We ran r2SCAN on B2NP (R3m) (remark: doubtful: it includes the strain energy of another functional's geometry) and found that its formation energy from the elements is -0.34 eV/atom.